{"compound": "gallium(III) antimonide-I", "system": "boron substituting for antimony, charge -2", "method": "r2SCAN meta-GGA", "B off-centering distance d_off [Å]": 0.01}
{"compound": "wurtzite ZnO", "space_group": "P63mc", "system": "B on Zn's site, charge +1", "method": "r2SCAN meta-GGA", "B off-centering distance d_off [Å]": 0.01}
{"compound": "diamond cubic elemental silicon", "space_group": "Fd-3m", "system": "substitutional boron, charge -1", "method": "r2SCAN meta-GGA", "B off-centering distance d_off [Å]": 0.00}
{"compound": "cubic gallium monophosphide", "system": "boron substituting for gallium, neutral", "method": "r2SCAN meta-GGA", "B off-centering distance d_off [Å]": 0.00}
{"compound": "ZnInGaO4", "space_group": "R3m", "system": "B on Zn's site, ordered model, charge +1", "method": "r2SCAN meta-GGA", "B off-centering distance d_off [Å]": 0.07}
{"compound": "zinc-blende indium monophosphide", "system": "boron substituting for indium, neutral", "method": "r2SCAN meta-GGA", "B off-centering distance d_off [Å]": 0.01}
{"compound": "4H-carborundum", "system": "boron substituting for silicon, 4H polytype, hexagonal (h) Si site, charge -1", "method": "r2SCAN meta-GGA", "B off-centering distance d_off [Å]": 0.00}